compound & system & theory & remark & result \\
\hline
hydrogen-passivated silicon (111) surface & reaction GaCl3(g) + H* → GaCl2* + HCl(g) (exchange with a surface group; the two bonds swap partners) at a surface Si atom, 1.15 nm² supercell & HSE06-D3(BJ)//r2SCAN+rVV10 & not checked against measurements & surface reaction barrier from the adsorbed reactant, E$_{act}$ 1.33 eV; transition-state energy relative to the separated reactants 0.60 eV; barrier for the back reaction of the adsorbed products 0.94 eV; overall kinetic barrier for reaction and desorption (largest cumulative climb between any state and a later one) 1.33 eV \\
an O vacancy in amorphous In-Ga-Zn oxide (In:Ga:Zn = 1:1:2) & 162-atom sample no. 4, Fermi level at the conduction band minimum, against ½O2 & HSE06 hybrid DFT & a learned potential made the glass; not checked against measurements & E$_{f}$ at the most stable site (q = +2) 2.52 eV; E$_{f}$ at the most stable site (q = 0) 2.28 eV \\
amorphous InGaZnO4 (cooled at 270 K/ps) & O atom (bonded to 2 In and 1 Ga; 3.33 Å from the defect) at an O vacancy holding two H (charge +2; as one H on metal and a hydroxyl; the missing O was bonded to 2 In and 2 Ga; nearest metals Ga at 1.8 Å, In at 2.0 Å, Ga at 2.4 Å, In at 2.6 Å and In at 3.7 Å) & r2SCAN meta-GGA & not checked against measurements; a learned potential made the glass; without the cell's charged background, about 0.2 eV higher per unit of positive charge; with the core hole its sign may differ & initial-state chemical shift of the O 1s binding energy from its mean in the defect-free film 0.60 eV; ΔE$_{B}$(O 1s, initial state) with respect to the same site in the defect-free cell 0.14 eV \\
the gas-phase protolysis AlF3 + N2H4 → Al(NH2NH)F2 + HF & - & CCSD(T)//ωB97X-D3(BJ) & - & enthalpy of reaction at 298 K 66.0 kJ/mol \\